## EuCuSb (P63/mmc), neutral Sb-on-Cu antisite, 24-atom cell
HSE12 results
DOS spin polarization near EF: 47.50 %
M_tot per cell: 56.13 μ_B
maximum spin magnetic moment on a single atom: 6.986 μ_B

## Sr4RuMnO8 (Cmmm), S substitutional on O (next to 1 Mn), 1/16 substitution
HSE06 results
remark: not the ground state; doubtful
DOS spin polarization near EF: -15.67 %

## Pt4NiAu (P4/mmm)
HSE06 results
remark: doubtful
DOS spin polarization near EF: -20.19 %

## MnVCrWO8 (Cmm2)
r2SCAN results
DOS spin polarization near EF: 99.63 %
maximum spin magnetic moment on a single atom: 3.921 μ_B
MnCr2WO8–MnV2WO8 mixing energy (Cmmm endmembers as reference): -15.46 meV/atom

## RhNi3(111) surface (Pm-3m), 8.2 Å thin film
vdW-DF-cx results
DOS spin polarization near EF: -50.13 %
maximum spin magnetic moment on a single atom: 0.720 μ_B

## corundum-type V2O3 (R-3c), P substituting for O, 1 in 24
GAM results
DOS spin polarization near EF: 95.93 %
M_tot per cell: 31 μ_B
maximum spin magnetic moment on a single atom: 1.992 μ_B

## β-Ti3Au (Pm-3n), Fe substituting for Ti, 1 in 24
HSE06 results
DOS spin polarization near EF: -6.95 %
M_tot per cell: 2.457 μ_B
maximum spin magnetic moment on a single atom: 3.261 μ_B

## TaMoIr2Co4 (Amm2), neutral Ta-site vacancy, 32-atom simulation cell
PBEsol results
remark: doubtful: the cells may be in different spin or electronic states, so their differences needn't come from the stated change
DOS spin polarization near EF: -9.36 %
M_tot per cell: 3.681 μ_B